DFT results

Compound & Symmetry & Case & Method & Work function φ [eV] \\
\hline
Cu2ZnS6 & Pnnm & (103) surface & r²SCAN+rVV10 & 5.23 \\
Pt5Si3 & C2/m & (001) surface & DFT (r2SCAN) & 4.90 \\
Ti$_{5}$Sc$_{12}$N$_{18}$($\bar{2}$23) & No. 2 & - & DFT (r2SCAN) & 2.81 \\
Zr$_{6}$ON$_{2}$(103) & No. 58 & - & DFT (r2SCAN) & 3.16 \\